r2SCAN run on Hf3Co6B3Si2Ge (Fmm2), -0.75% biaxial strain in the (001) plane finished: volume = 11.6 Å³/atom
PBEsol run on Pb₃Ti₂SnO₉ (Cm), -4.5% [001] uniaxial strain, lateral dimensions fixed finished: mh* (harmonic average over directions) = 0.526 m0, energy relative to the unstrained structure = 23.04 meV atom⁻¹, uniaxial tensile stress (negative in compression) = -12.85 GPa